| compound | symmetry | case | functional | result |
|---|---|---|---|---|
| MnIrCoSn | F-43m | +1% uniaxial strain along [110] | PBEsol+DMFT | largest paramagnetic-state d-shell local moment at long times 3.710 Bohr magnetons; maximum equal-time d-shell moment 3.841 Bohr magnetons |
| rhombohedral NiB2SiO6 | No. 148 | - | PBEsol+DMFT | largest paramagnetic-state d-shell local moment at long times 1.889 Bohr magnetons; maximum equal-time d-shell moment 1.918 Bohr magnetons |
| NbFeBC | P4/nmm | on the lattice of HfFeBC | PBEsol+DMFT | largest paramagnetic-state d-shell local moment at long times 1.099 Bohr magnetons; maximum equal-time d-shell moment 2.003 Bohr magnetons; quasiparticle mass enhancement 2.454 |
| Cs2NaMnH6 | P-3m1 | +1.5% biaxial strain in the (0001) plane | PBEsol+DMFT | largest paramagnetic-state d-shell local moment at long times 2.251 Bohr magnetons; maximum equal-time d-shell moment 2.528 Bohr magnetons |
| tetragonal FeIr3Ga2 | No. 123 | +2% biaxial strain in (110), no Poisson relaxation | PBEsol+DMFT | largest paramagnetic-state d-shell local moment at long times 2.915 Bohr magnetons; maximum equal-time d-shell moment 3.055 Bohr magnetons |
| SiMnSe4 | C2/m | - | PBEsol+DMFT | largest paramagnetic-state d-shell local moment at long times 3.131 Bohr magnetons; maximum equal-time d-shell moment 3.368 Bohr magnetons |
| cubic Ca2CoPO6 | No. 225 | - | PBEsol+DMFT | largest paramagnetic-state d-shell local moment at long times 3.683 Bohr magnetons; maximum equal-time d-shell moment 3.719 Bohr magnetons |
| trigonal RuCo2NiAl2 | No. 156 | - | PBEsol+DMFT | largest paramagnetic-state d-shell local moment at long times 0.338 Bohr magnetons; maximum equal-time d-shell moment 1.433 Bohr magnetons; quasiparticle mass enhancement 1.607 |
| orthorhombic CoNiFe6 | No. 65 | applied [010]–[100] shear of +2.25% | PBEsol+DMFT | largest paramagnetic-state d-shell local moment at long times 2.067 Bohr magnetons; maximum equal-time d-shell moment 2.495 Bohr magnetons |
| trigonal SrFeCr2O8 | No. 164 | -1% [11-20] uniaxial strain | PBEsol+DMFT | largest paramagnetic-state d-shell local moment at long times 4.571 Bohr magnetons; maximum equal-time d-shell moment 4.621 Bohr magnetons |
| tetragonal FeCu2Zn | No. 123 | - | PBEsol+DMFT | largest paramagnetic-state d-shell local moment at long times 2.126 Bohr magnetons; maximum equal-time d-shell moment 2.490 Bohr magnetons |
| Mn2CoNi3 | Cmmm | - | PBEsol+DMFT | largest paramagnetic-state d-shell local moment at long times 3.137 Bohr magnetons; maximum equal-time d-shell moment 3.398 Bohr magnetons |